Simulation summary

initially bare tetragonal SrTiO3(001), TiO2-ended, after replacing 7.4 O per nm² by 2 Cl each, 1.21 nm² cell by r²SCAN+rVV10 (remark: a rebuilt layer, which a real surface needn't reach; from a provisional projection) -> average Cl–Sr ICOHP of added Cl atoms bonded to 1 Sr and 1 Ti -0.79 eV, mean ICOBI bond order per Cl–Sr bond for added Cl bonded to 1 Sr and 1 Ti 0.10, mean chlorine–titanium ICOHP for newly added chlorine bonded to 1 strontium and 1 titanium -3.80 eV, mean Ti–Cl bond order ICOBI for added Cl bonded to 1 Sr and 1 Ti 0.73